MoAlB4 (space group P6/mmm) by LDA → lowest Γ-point phonon frequency excluding acoustic modes (imaginary reported as negative) 142.2 cm⁻¹
cubic nickel germanate (space group Fd-3m), -1% biaxial strain in the (001) plane by PBEsol → lowest Γ-point phonon frequency excluding acoustic modes (imaginary reported as negative) 160.9 cm⁻¹